Simulation summary

* zinc-blende GaAs (space group F-43m), B on Ga's site next to interstitial H, charge +1, atom: As with 1 H at 1.54 Å, 1 B at 2.14 Å and 2 Ga at 2.53 Å, 1.5 Å from the defect: PBEsol ΔSCF on r2SCAN geometries (remark: such values missed their lab check; one k-point can split like atoms by about 0.3 eV) core-level As 3d binding-energy shift (relative to the perfect crystal) 0.97 eV
* cubic boron monoarsenide, Ti$_{B}$ defect, charge +1, atom: As with 4 B at 2.07 to 2.10 Å and 1 Ti at 3.19 Å, 3.2 Å from the defect: r2SCAN ΔSCF (remark: such values missed their lab check) core-level As 3d binding-energy shift (relative to the perfect crystal) 0.56 eV, initial-state part of the As 3d shift (relative to the perfect crystal) 0.62 eV, final-state (screening) part of the As 3d shift (relative to the perfect crystal) -0.06 eV
* Al$_{2}$O$_{3}$-on-In$_{0.5}$Ga$_{0.5}$As heterostructure with (110) substrate orientation, As atom (bonded to 2 Ga at 2.42 to 2.49 Å and 1 In at 2.56 Å; 0.8 Å into the In0.5Ga0.5As from the interface) in a stack: HSE06 ΔSCF (remark: atoms' shifts narrowly missed their lab check; one small model of the interface; the alloy is an ordered stand-in) core-level As 3d binding-energy shift (relative to the mean line inside the In0.5Ga0.5As) -0.54 eV